Formula, Case, Method, Remark, Transition level below conduction band (+1/-1) [eV]
N_O defect in a-In-Ga-O (In/Ga = 1/1), "4-fold O site, pre-defect distances 1.98/2.04 Å to Ga and 2.16/2.54 Å to In", HSE06 (relaxed in HSE06), "a learned potential made the glass; not checked against measurements, and a related check on crystals missed; the RPA puts such levels lower in energy; one site in one model", 0.83